First-principles data

a-Ru50Ta50, rapidly cooled from the liquid state by PBEsol (remark: a learned potential made the glass) => shortest Ru–Ru nearest-neighbor distance 2.50 angstrom, closest Ru···Ta contact 2.33 angstrom, shortest Ta–Ta nearest-neighbor distance 2.57 angstrom
W in No. 229, random distribution of Ru on the W sublattice, c = 6.0/100 per lattice site by PBEsol => minimum Ru–Ru nearest-neighbor distance 2.85 angstrom, d_min(Ru–W) 2.62 angstrom, minimum W–W nearest-neighbor distance 2.65 angstrom